DFT results

When WCrN2 (P3m1) is calculated with r2SCAN meta-GGA, the calculated band gap is 0.0 eV.
We ran DFT (PBEsol) on Si3GeAs4SeO (P1) and found that its calculated band gap is 0.4 eV.
We ran WC on LaAlO3 (lanthanum aluminate) (Imma) and found that its calculated band gap is 3.7 eV. In experiments on LaAlO3 (perovskite), the band gap is 5.6 eV (d-state bandgap).
We ran DFT-LDA on WReTe4 (P-6m2) (at a pressure of 4.5 GPa) and found that its calculated band gap is 0.0 eV.